Calculated properties

Calculations on orthorhombic intermetallic MgInGa4 (Immm) with r²SCAN yield an E_form of 0.0 eV atom⁻¹.
With r²SCAN+rVV10, we obtain for hexagonal ordered SrAgSb0.5P0.5 (P-6m2) an E_form of -0.8 eV atom⁻¹.
Calculations on rhombohedral La2CBr2 (R-3m) with r²SCAN+rVV10 yield an E_form of -1.4 eV atom⁻¹.
Calculations on monoclinic Sr2CeUO6 (strontium cerium uranium oxide) (P21/c) with r²SCAN+U yield an E_form of -3.5 eV atom⁻¹.
Calculations on orthorhombic Y3Sc3IrGe2 (yttrium scandium iridium germanide) (Amm2) with r²SCAN yield an E_form of -0.9 eV atom⁻¹.
Calculations on rhombohedral TiAgB (titanium silver boride) (R3m) with r²SCAN yield an E_form of -0.5 eV atom⁻¹.
With r²SCAN+rVV10, we obtain for triclinic C7H7Cl2CuN7 (P-1) an E_form of 0.1 eV atom⁻¹.
With r²SCAN, we obtain for tetragonal intermetallic CaZrNi2 (P4/mmm) an E_form of -0.2 eV atom⁻¹.